Calculated properties

Hf1 Si2 in Cmcm, free-standing 0.47 nm thick (110) film, 8 atomic layers, both faces Si-terminated and cut 0.38 Å above the next Si layer by DFT (r2SCAN) (remark: this method missed its lab check on elements' work functions) -> workfunction ϕ 4.93 eV
one Ca atom on free-standing graphene bearing a double vacancy with 4 rim substitutions alternating between N and O, where it lands, in a periodic sheet of 70 atoms by r²SCAN+rVV10 -> WF, atom side 2.92 eV
an adlayer of Cp on Rh(100), 1.82 nm² cell by rev-vdW-DF2 (remark: at best metastable in rev-vdW-DF2; a forced packing, past saturation) -> surface work function at 4.4 adsorbates/nm² 4.09 eV, layer-averaged Bader charge of the adsorbates at a surface density of 4.4 nm⁻² -0.27 e
As1 Ta1 in I4₁md, free-standing 4.1 nm thick (001) film, 28 atomic layers, unlike faces with the top one Ta-terminated by RPBE on rescaled r²SCAN geometries (remark: this method missed its lab check on elements' work functions; the relaxation wasn't fully converged) -> WF (avg. of top and bottom faces) 4.45 eV
Si1 Ta2 in I4/mcm, free-standing 0.78 nm thick (101) film, 12 atomic layers, both faces Ta-terminated and cut 0.34 Å above the next Si layer by DFT (r2SCAN) (remark: this method missed its lab check on elements' work functions) -> workfunction ϕ 4.04 eV
Mo3 Si1 in Pm3̄n, free-standing 0.59 nm diameter [111] nanowire, 16 atoms per repeat, as Mo12Si4 by PBEsol on rescaled r²SCAN geometries (remark: this method missed its lab check on elements' work functions; counted from a Fermi level inside its gap) -> workfunction ϕ 3.87 eV
an adlayer of vtms on Al/Cu-terminated η2-CuAl(001) (axes b < c < a), 1.48 nm² cell, vtms: vinyltrimethylsilane, SiC5H12 by rev-vdW-DF2 (remark: the surface itself rearranges; a forced packing, past saturation) -> surface work function at 3.4 adsorbates/nm² 4.37 eV, layer-averaged Bader charge of the adsorbates at a surface density of 3.4 nm⁻² -1.22 e
initially clean Ru(0001) after adsorption of 1.3 I atoms per nm², 0.76 nm² cell by r²SCAN+rVV10 (remark: this method missed its lab check on level shifts) -> electronic work function 4.70 eV, Φ(modified) − Φ(unmodified) -0.38 eV